Simulation summary

formula, system, functional, remark, bare-surface work function Φ0 [eV]
bare (111)-oriented iridium surface, "ordered monolayer of the carboxylic acid C12H25NO2 (R-COOH → RCOO* + ½ H2, R = 11-aminoundecyl), 1-molecule cell, 3.93 molecules/nm²", r2SCAN+rVV10 on rev-vdW-DF2 geometries, not checked against measurements, 5.63